| compound | symmetry | case | theory | minimum optical phonon frequency ω_min at the Γ point (imaginary modes negative) [cm-1] |
|---|---|---|---|---|
| CaNiCuSi2 | #119 | - | PET-OMat-S (machine-learned potential) | 127.0 |
| ordered In0.25Ga0.25Al0.5N | #121 | biaxially strained by +2.4% in the (001) plane, cell otherwise fixed | DFT-PBEsol | 167.0 |